We ran DFT (r2SCAN) on Au migration by the vacancy mechanism in NbC in Fm-3m (on C's site, paired with a vacancy of C) and found that its Bader charge on Au at the saddle point is -0.86 e, its transition-state gold magnetic moment is 0 μB, its relaxation volume at the saddle point is 20.7 Å3, its shortest Au-C interatomic distance at the saddle point is 2.12 angstrom and its shortest Au-Nb interatomic distance at the saddle point is 2.49 angstrom.
When an added Au atom in cubic cobalt silicide CoSi$_{2}$ in Fm-3m, cubic (occupying a Co site after displacing its Co atom) is calculated with DFT (r2SCAN), the Bader charge on Au is -1.69 e, the Au site moment, m(Au) is 0 μB, the Ω$_{rel}$ is 14.8 Å3, the nearest Au–Si separation is 2.50 angstrom and the nearest Au–Co separation is 2.66 angstrom.
When interstitial Au in amorphous W$_{39}$Si$_{23}$N$_{38}$ (inserted into the largest voids, then relaxed, average over sites) is calculated with DFT (r2SCAN) (remark: a learned potential made the glass), the Bader partial charge of gold at the transition state of the lowest-activation-energy hop is -0.50 e, the Bader atomic volume of Au at the saddle point of the lowest-barrier jump is 21.5 Å3, the magnetic moment of Au at the saddle point of the lowest-barrier hop is 0 μB and the first-neighbor distance of Au at the saddle of the hop with the lowest activation energy is 2.28 angstrom.
We ran DFT (r2SCAN) on Au migration by the vacancy mechanism in W in Pm-3n (on W's site, paired with a vacancy of W) and found that its QTAIM charge of Au in the ground-state configuration is -1.33 e, its magnetic moment of Au in the lowest-energy state is 0 μB, its ground-state relaxation volume is -6.5 Å3 and its nearest gold-tungsten separation in the lowest-energy state is 2.79 angstrom.
We ran DFT (r2SCAN) on Au diffusing by the vacancy mechanism in hexagonal tantalum boride TaB$_{2}$ in P6/mmm, hexagonal (substituting for Ta, as a complex with a vacant Ta site) and found that its QTAIM charge of Au in the ground-state configuration is -0.40 e, its magnetic moment of Au in the lowest-energy state is 0 μB, its ground-state relaxation volume is 3.3 Å3 and its nearest gold-boron separation in the lowest-energy state is 2.07 angstrom.